Simulation summary

Compound & Space group & Case & Method & Remark & Result \\
\hline
clausthalite (lead(II) selenide) & - & As_Se & r2SCAN+rVV10 & - & Bader charge on As for defect charge state q = -1 -1.00 e \\
CaF2 & Fm-3m & interstitial As & r2SCAN & the guest may have taken a host atom's site; this charge state isn't settled & Bader charge on As for defect charge state q = -3 -1.96 e \\